- Al2YInN4 [P3m1, #156]: PBE lattice constant a 3.396 Å, c 11.06 Å, crystallographic density D_x 4.714 g/cm³, mean nearest-neighbour distance 1.983 Å, In–neighbour distance averaged over the 4 closest atoms 2.143 Å